Within r2SCAN ΔSCF, the mean line of the regular Ta atoms inside the electrode in a stack of amorphous HfO₂ sandwiched between TaN(001) electrodes (remark: one small model of the interface) is found to have a Ta 4f BE shift vs. TaF₅(g) (solid from EF, gas from E_vac) of -11.76 eV. A Ta atom (bonded to 6 C at 2.20 to 2.27 Å; 4.4 Å into the electrode from the electrode's outer plane) in a stack of TaC(001)/m-HfO₂(001)/TaC(001) stack was studied in LAK ΔSCF on r2SCAN geometries (remark: atoms' shifts narrowly missed their lab check; one small model of the interface), where its Ta 4f BE shift vs. TaF₅(g) (solid from EF, gas from E_vac) equals -11.85 eV and its Ta 4f core-level shift relative to the mean binding energy inside the electrode equals 0.00 eV. The mean line of the regular Ta atoms inside the electrode in a stack of amorphous Al₂O₃ film with TaN(001) top and bottom electrodes and 4.8 × 10¹⁴ cm⁻² of extra oxygen was studied in LAK ΔSCF on r2SCAN geometries (remark: one small model of the interface; the stack has a lower, rebuilt form), where its Ta 4f BE shift vs. TaF₅(g) (solid from EF, gas from E_vac) equals -11.65 eV. Within r2SCAN ΔSCF, the mean line of the regular Ta atoms inside the electrode in a stack of amorphous SiO2 between TaN(001) electrodes with 4.0 more O per nm² (remark: one small model of the interface) is found to have a Ta 4f BE shift vs. TaF₅(g) (solid from EF, gas from E_vac) of -11.82 eV. A Ta atom (bonded to 5 O at 1.83 to 2.18 Å; 3.3 Å into the amorphous Ta2O5 from the electrode's outer plane) in a stack of amorphous Ta₂O₅ film with TiN(001) top and bottom electrodes and 5.2 × 10¹⁴ cm⁻² of extra oxygen was studied in r2SCAN ΔSCF (remark: atoms' shifts narrowly missed their lab check; one small model of the interface; a final state screened by an electron from the metal, up to 1 eV under the poorly screened one; the oxide's binding energies are probably too high), where its Ta 4f BE shift vs. TaF₅(g) (solid from EF, gas from E_vac) equals -10.16 eV.